- Cd5Cu (P4/mmm): DFT (PBEsol) heat of formation 0.05 eV atom⁻¹
- La7YO12 (Pm): TPSS theoretical minimum direct band gap 2.782 eV
- MnPtFeSn (No. 216), at 4 gigapascals: r2SCAN meta-GGA total magnetic moment per atom 1.34 Bohr magnetons per atom
- YbGa₂Al₂ (No. 139): SevenNet-l3i5 (machine-learned potential) elastic modulus C44 2.30 GPa, ν (Hill average) 0.434
- InSnCrF₆ (No. 143): rVV10 lattice parameter a 5.803 Å, unit cell dimension c 4.948 Å, crystallographic density D_x 4.597 g/cm³, ⟨d_NN⟩ 2.047 Å
- Nb5Mn4Ru (P4/mmm): SCAN+rVV10 DOS within ~0.2 eV of E_F 0.405 states/eV per atom
- CB4Cl6O (R3m), at 1 GPa: r2SCAN+D4 (remark: doubtful) direction-averaged hole mass m_h (harmonic mean) 5.747 m₀
- AuZn₅ (No. 11), -2.25% biaxial (010) strain at constant perpendicular cell length: r2SCAN meta-GGA DOS within ~0.4 eV of E_F 0.238 states/eV per atom, energy difference ΔE with respect to the unstrained lattice 11.14 meV/atom, mean in-plane stress σ_∥ (positive = tensile) -5.193 GPa
- SrPb₂Te₃ (No. 164): r2SCAN meta-GGA conduction-band effective mass 0.20 m₀
- KBa₂BiO₅ (No. 71), (010)-plane biaxial strain: -1.5%: SG4 (remark: doubtful) direction-averaged hole mass m_h (harmonic mean) 1.776 m₀
- LiScPdGe (No. 215), -1.5% biaxial (111) strain at constant perpendicular cell length: EV93 DOS within ~0.4 eV of E_F 0.458 states/eV per atom
- Sn₆Se₅ (No. 12): MACE-MPA-0 (machine-learned potential) polycrystalline shear modulus in the Voigt-Reuss-Hill approximation 12.49 GPa, Hill Young's modulus E_H 32.69 GPa, ν (Hill average) 0.309, v_L (polycrystal) 2.759 km s⁻¹, speed of sound (shear waves, polycrystal) 1.450 km s⁻¹, elastic-constant Debye temperature T_D 158.7 K